Calculated properties

At the HSE06 (partly with r2SCAN force constants) + T-matrix level, As replacing B in zincblende BP (neutral charge state) (remark: not checked against measurements; rough, as its electronic state depends on the k-points; the force constants are rough) shows a resonant frequency of phonon–defect scattering of 3.5 THz.